Simulation summary

Within r2SCAN+U, Mn<sub>5</sub>O<sub>12</sub>V<sub>4</sub> (C2/c) is found to have an electron effective mass of 7.90 m_0. F<sub>5</sub>Fr<sub>3</sub>OV (I4mm) was studied in r2SCAN+U, where its spacing between the uppermost valence band and the next one of like spin equals 2.25 eV and its energy offset to the valence-band maximum of the other spin channel equals 2.36 eV. Within r2SCAN meta-GGA, RuSm<sub>3</sub> (Pnma) is found to have a Sm 5d contribution to N(E<sub>F</sub>) in states per eV per Sm atom of 0.79 and a Ru 4d contribution to N(E<sub>F</sub>) in states per eV per Ru atom of 0.38. Within r2SCAN meta-GGA, B<sub>2</sub>Fe<sub>5</sub>V<sub>3</sub> (P4/mbm) is found to have a NN Fe–B separation of 2.04 Å, a NN V–Fe separation of 2.38 Å and a NN V–B separation of 2.41 Å. Within r2SCAN meta-GGA, thortveitite-type As<sub>2</sub>Cd<sub>2</sub>O<sub>7</sub> (C2/m) is found to have an electron effective mass m* along a direction tilted 5° from the reciprocal axis a* of 0.30 m_0 and a m<sub>e</sub>* perpendicular to that axis of 0.32 m_0. Within r2SCAN+rVV10, OPb (Pmn2<sub>1</sub>) is found to have a m*<sub>e</sub> (∥ layers) of 0.28 m_0, an electron effective mass m<sub>n</sub>* (density of states) of 0.73 m_0, an effective conduction band density of states (300 K) of 1.6e+19 cm⁻³, an E<sub>CB2</sub> − E<sub>CB1</sub> of 0.93 eV, an effective mass of a hole (m*<sub>h</sub>) of 1.8 m_0 and a hole eff. mass (in-plane) of 2.3 m_0. Within r2SCAN+rVV10, Cl<sub>7</sub>Cu<sub>2</sub>K<sub>2</sub>Rb (I4/mmm) is found to have a formation energy per atom of -1.6 eV/atom. Within HSE06 hybrid DFT, HfN<sub>4</sub>Ti<sub>5</sub> (C2/m) is found to have a computed band gap of 0.0 eV.